DFT results

Compound  Symmetry  System  Functional  Remark  Result
substitutional gallium on an tantalum site in a-Ta₅₀N₃₂O₁₈  -  unweighted average over sites  RPBE on r²SCAN geometries  not checked against measurements; a learned potential made the glass  substitutional formation energy referenced to bulk Ga and bulk Ta 1.13 eV
adsorbed atomic Cl on Si-terminated TaSi₂(101̄2) precovered with 15.7 × 10¹⁴ F atoms/cm²  -  simulation cell of 1.53 nm² in the surface plane  r²SCAN+rVV10//rev-vdW-DF2  the same calculation in rev-vdW-DF2 missed its lab check on clean surfaces; the surface itself rearranges; the layer rearranges into a lower form than its reference; the search may have missed a lower arrangement of the layer; may include a further rebuilding of the surface  adsorption energy, with more negative values meaning stronger binding -2.67 eV; ΔE_ads relative to the clean surface (positive = weaker adsorption) 1.06 eV
the gas-phase protolysis SiH(N(CH3)2)3 + N2H4 → SiH(N(CH3)2)2(NHNH2) + HN(CH3)2  -  -  ωB97M-V//ωB97X-D3(BJ)  this method missed its lab check on activation energies  enthalpic barrier at 298 K from infinitely separated reactants along the singlet reaction path 104.3 kJ mol⁻¹
bare Pnma-NiSi(010) (shortest cell edge along b)  -  C atom (bonded to 3 H and C; one of 2 alike) of intact adsorbed ZnEt2, at a coverage of 0.44/nm²  RPBE ΔSCF on r²SCAN+rVV10 geometries  its lab check passed, but had no case like this; the thin slab distorts; the surface is metastable, as it has a lower form; at best metastable, as a reacted form is lower  binding energy of the C 1s photoemission line (zero at the Fermi level, calibrated using one measured line) 284.11 eV
the first transition state in the aqueous cleavage of the Ge-O bond of GeH(SiH3)2-OH (a cluster model of SiGe) by acid hydrolysis with H3O⁺  -  3 further explicit waters, etchant at 1 mol/L, associative path; at this point: Ge-O forms and H transfer  ωB97M-V/SMD//B3LYP-D4  -  Ge-O Wiberg bond order (bond to the leaving group) 0.55; q_IAO(central Ge) 0.45 e; partial charge on the leaving oxygen from intrinsic atomic orbital analysis -0.74 e; Wiberg bond index of the forming Ge–O bond 0.11
RuO2  P42/mnm  C trapped at a vacancy of Ru, C next to 3 O, including the vacancy's formation, C taken from diamond, removed Ru referred to the pure element  r²SCAN+rVV10 on rescaled r²SCAN geometries  not checked against measurements; run without spin, though r2SCAN would give the crystal moments  heat of solution without zero-point correction 2.26 eV
surface reaction RuF₅* → RuF₄* + F* on the (110) face of CsCl-type RuSi with mixed Ru–Si termination and 3.1 preadsorbed N(CH₃)₂ per nm²  -  simulation cell of 0.97 nm² in the surface plane  rev-vdW-DF2  the saddle has no imaginary mode on a rigid slab  Ru-F bond length in the transition state (breaking bond) 2.96 Å; q_ads(TS), net Bader charge -2.29 e; change in forward activation energy on including zero-point energy -0.01 eV
aqueous cleavage of the Ge-Ge bond of GeH3-GeH3 (a cluster model of germanium) by water (helped by NH3)  -  microsolvated by 3 additional H2O, c(etchant) = 1 mol/L, direct path without an adduct  B3LYP-D4/C-PCM  this method missed its lab check; ωB97M-V's barriers for Ge and SiGe are far above those from measured etch rates  free-energy increase ΔG at 25 °C between the two states identified by ωB97M-V as setting the barrier 134.3 kJ mol⁻¹
TiTaN₂  I4₁/amd  interstitial O diffusion, O kicks out N and occupies its site en route, parallel to [001], the direction of fastest transport, in 1 bar O₂, dilute-solution approximation, ignoring compound precipitation  r²SCAN+rVV10 + harmonic transition-state theory on rescaled r²SCAN geometries and vibrations  not checked against measurements; the real crystal is probably full of vacancies, unlike this ideal one; one saddle of the network is mostly a move of host atoms, with an assumed prefactor  common logarithm of the permeability coefficient in atoms per metre per second at 100 °C -7.2; common logarithm of the permeability coefficient in atoms per metre per second at 400 °C 3.8; common logarithm of the permeability coefficient in atoms per metre per second at 800 °C 8.9
4H-SiC  P63mc  Au on Si's site, 4H polytype, charge -2, spin 1/2, on the hexagonal site of Si, about Cs symmetry, nucleus: C with 4 Si at 1.87 to 1.90 Å, 4.76 Å from the atom with the most spin, mean of 2 alike  DD-PBE0 on HSE06 geometries  -  isotropic HFCC for ¹³C 13.0 MHz; ¹³C anisotropic hyperfine parameter b (A∥ = a + 2b) 5.25 MHz; net spin within the atom's Voronoi cell 0.045 electrons
o-hafnium(IV) oxide  Pca2₁  C_O defect, 3-coordinate O site, mean O–Hf bond length 2.10 Å, spin-only moments 1 μB (charge +1) and 0 μB (charge 0), charge +1 in a higher-lying local minimum  HSE06  such barriers missed their lab check, and real ones can be far lower  Eb,n (classical, CC diagram, q = +1 before capture) 1.10 eV; activation barrier for capture of an electron at charge +1, Marcus model 0.79 eV; non-radiative hole-capture barrier by Marcus theory, starting from charge state 0 0.79 eV
ZnTe  F-43m  vacancy of Zn, in its lowest form at each charge  HSE06  not checked against measurements  diagonal component of the isotropic elastic dipole tensor, P11 = P22 = P33 (charge state -2, EF at VBM, positive for lattice expansion) -5.0 eV
monoclinic HfO2(001) on amorphous SiO2  -  O atom (bonded to 1 Si at 1.60 Å and 1 Hf at 2.00 Å with an angle of 129°; 8.1 Å from the defect's centre; 0.9 Å into the amorphous SiO2 from the other interface) at interstitial H (charge -1; 4.7 Å into the amorphous SiO2 from the interface) in a stack  HSE06 ΔSCF  atoms' shifts narrowly missed their lab check; one small model of the interface; includes this model's interface dipole  ΔBE of O 1s (reference: mean line inside monoclinic HfO₂, defect absent) -0.13 eV
pristine m-ZrO₂(001)  -  ordered monolayer of the thiol C4H10S (R-SH → RS* + H*, R = butyl, H* on a surface anion), molecules packed at 3.73 per nm², 1 to a cell  optB88-vdW on rev-vdW-DF2 geometries  not checked against measurements; the surface may rebuild to a lower form  per-molecule reaction energy ΔEr (from the uncoated surface and gaseous reactant, ΔEr < 0 favorable) -1.79 eV
intermediate in the aqueous cleavage of the Si-O bond of Si(OH)3-OH by F⁻  -  no further explicit waters, etchant at 1 mol/L, associative path; at this point: adduct  ωB97M-V/SMD//B3LYP-D4  -  Si-O Wiberg bond order (bond to the leaving group) 0.68; q_IAO(central Si) 1.91 e; partial charge on the leaving oxygen from intrinsic atomic orbital analysis -0.94 e; Si–F Wiberg index for the newly created bond 0.44
amorphous In-Zn oxide (In:Zn = 1:5)  -  Zn atom (bonded to 4 O at 1.96 to 2.07 Å), defect-free, quenched sample 5  HSE06 on r²SCAN geometries  such values missed their lab check; a learned potential made the glass  ⁶⁷Zn quadrupolar coupling constant C_Q 16.9 MHz